r²SCAN+rVV10 gives Cr1 Hf2 Mn3 in No. 166 (uniaxial strain ε = +0.75% along [1-100]) (remark: doubtful) a density of electronic states g(E) within roughly 0.2 eV on either side of the Fermi level of 0.625 states/eV per atom, a spin polarization near the Fermi level of 1.52 % and a maximum local spin moment of 2.775 μB. r2SCAN meta-GGA predicts that Mn1 Ta2 in No. 11 has a density of electronic states g(E) within roughly 0.2 eV on either side of the Fermi level of 0.832 states/eV per atom. r2SCAN meta-GGA predicts that B4 Co4 Mn1 Ni3 in No. 38 has a net magnetic moment μ of 0.71 Bohr magnetons per atom. r2SCAN meta-GGA gives ordered Sr1.5Ca0.5HgGe in No. 115 a largest normal-mode wavenumber at the simulation cell's Brillouin-zone center of 164.7 cm^-1 and an energy of mixing ΔE_mix (reference states: Sr2HgGe and Ca2HgGe, both in space group Fm-3m) of 7.097 meV per atom.